ZrNbCN (space group P4/mmm, #123) | PBEsol | min. optical phonon freq. at Γ (imag. as negative) 200.2 cm⁻¹
SnSiO4 (space group Cmmm, #65), +2.4% biaxial strain parallel to (010), zero out-of-plane strain | PBEsol | min. optical phonon freq. at Γ (imag. as negative) 168.8 cm⁻¹
MnP-type nickel monosilicide (space group Pnma, #62), +2% (001) biaxial strain | GFN1-xTB (tight binding) (remark: doubtful: it relaxed to a cell whose proportions differ from the given one's by over 8%) | min. optical phonon freq. at Γ (imag. as negative) 58.45 cm⁻¹
C11b molybdenum digermanide, +1% (001) biaxial strain | CHGNet 0.3.0 (machine-learned potential) | min. optical phonon freq. at Γ (imag. as negative) -27.83 cm⁻¹
PtSSe, sheet, -0.8% biaxial strain in its plane | rev-vdW-DF2 | min. optical phonon freq. at Γ (imag. as negative) 203.6 cm⁻¹
Ca2ZrTiO6 (space group Pmm2, #25) | SevenNet-l3i5 (machine-learned potential) | min. optical phonon freq. at Γ (imag. as negative) 73.62 cm⁻¹
TiV (space group I41/amd) | MACE-MPA-0 (machine-learned potential) | min. optical phonon freq. at Γ (imag. as negative) -137.5 cm⁻¹
Nb4VC2N3 (space group Cm, #8) | PET-OMat-S (machine-learned potential) | min. optical phonon freq. at Γ (imag. as negative) 98.46 cm⁻¹
ScYAl2O6 (space group Fm-3m, #225) | MACE-MPA-0 (machine-learned potential) | min. optical phonon freq. at Γ (imag. as negative) -331.7 cm⁻¹
GaBPSb (space group R3m, #160) | MACE-MPA-0 (machine-learned potential) | min. optical phonon freq. at Γ (imag. as negative) 48.01 cm⁻¹
Al2NP (space group P3m1, #156) | PBEsol | min. optical phonon freq. at Γ (imag. as negative) 144.4 cm⁻¹
Hf3TiS8 (space group P2/m, #10) | SevenNet-l3i5+D3(BJ) (machine-learned potential) | min. optical phonon freq. at Γ (imag. as negative) 53.40 cm⁻¹
TiSi2 (space group Fm-3m) | vdW-DF-cx | min. optical phonon freq. at Γ (imag. as negative) 210.2 cm⁻¹
D022 Pd3Ta (space group I4/mmm, #139) | PBE | min. optical phonon freq. at Γ (imag. as negative) 119.2 cm⁻¹
Hf2SeSCl4 (space group P4/mmm, #123) | PET-MAD-S 1.6 (machine-learned potential) | min. optical phonon freq. at Γ (imag. as negative) -56.93 cm⁻¹
CdGeCS (space group Pmm2, #25) | PET-MAD-S 1.6 (machine-learned potential) | min. optical phonon freq. at Γ (imag. as negative) 95.59 cm⁻¹
Na4MgAu (space group I422, #97) | PBE (remark: doubtful) | min. optical phonon freq. at Γ (imag. as negative) -154.3 cm⁻¹
Ba2YBiO6 (space group P4/mmm, #123) | MACE-MPA-0+D3(BJ) (machine-learned potential) | min. optical phonon freq. at Γ (imag. as negative) -103.5 cm⁻¹
CdZnSe2 (space group P3m1, #156), at 2 gigapascals | Stillinger-Weber (force field) | min. optical phonon freq. at Γ (imag. as negative) 76.13 cm⁻¹
Hf3Ag (space group Pm-3m, #221) | PBE | min. optical phonon freq. at Γ (imag. as negative) 85.48 cm⁻¹
zirconium ditelluride, isolated sheet, +1% uniaxial strain along the shortest lattice vector, other dimensions fixed | PBEsol | min. optical phonon freq. at Γ (imag. as negative) 96.81 cm⁻¹
diamond cubic tin, +1.5% (001) biaxial strain | GFN1-xTB (tight binding) | min. optical phonon freq. at Γ (imag. as negative) 208.1 cm⁻¹
CoV2 (space group Fm-3m, #225) | SevenNet-0 (machine-learned potential) | min. optical phonon freq. at Γ (imag. as negative) 151.5 cm⁻¹
Sb4O3S3 (space group C2) | MACE-MPA-0+D3(BJ) (machine-learned potential) | min. optical phonon freq. at Γ (imag. as negative) 20.73 cm⁻¹
barium disilicide (space group P6/mmm, #191), at 2 gigapascals | PBEsol | min. optical phonon freq. at Γ (imag. as negative) -80.75 cm⁻¹
Al3C2Si (space group P63/mmc, #194) | PBEsol | min. optical phonon freq. at Γ (imag. as negative) 43.46 cm⁻¹
marcasite-type ruthenium diantimonide (space group Pnnm, #58) | PBEsol | min. optical phonon freq. at Γ (imag. as negative) 88.14 cm⁻¹
IrCo2NiGe4 (space group P4/mmm) | PET-OMat-S (machine-learned potential) | min. optical phonon freq. at Γ (imag. as negative) 28.66 cm⁻¹
MoNbCo4 (space group F-43m) | MACE-MPA-0 (machine-learned potential) | min. optical phonon freq. at Γ (imag. as negative) 43.00 cm⁻¹
WMo3S8 (space group P-6m2, #187), -1% (0001) biaxial strain | PBE+D3(BJ) | min. optical phonon freq. at Γ (imag. as negative) 23.04 cm⁻¹ | orientationally averaged electronic relative permittivity εr,∞ 12.39 | directionally averaged long-wavelength refractive index 3.519
FeZrO3 (space group R3c, #161) | SevenNet-0 (machine-learned potential) | min. optical phonon freq. at Γ (imag. as negative) 108.4 cm⁻¹
Mg2CdZnO4 (space group P3m1), -2% biaxial strain in the (11-20) plane | PBEsol | min. optical phonon freq. at Γ (imag. as negative) 51.96 cm⁻¹